{"formula": "bare C54 TiSi2(001) surface", "case": "tricarbonyl(trimethylenemethane)ruthenium adsorbed on a full inhibitor layer of trimethoxy(propyl)silane (bound by Si(nPr)(OMe)3 → SiC5H13O2* + CH3O*; 1.3 per nm²), less one molecule per cell,, 1.57 nm² cell", "xc": "r2SCAN+rVV10", "remark": "the slab has a lower form", "nearest-neighbor distance from the molecule's C to surface Si [Å]": 2.00, "nearest-neighbor distance from the molecule's O to surface Ti [Å]": 2.05, "nearest-neighbor distance from the molecule's C to surface Ti [Å]": 2.14, "elevation of the precursor's Ru above the highest non-hydrogen atom of the undisturbed layer [Å]": -1.7, "q_Bader of the adsorbed molecule [e]": -2.55}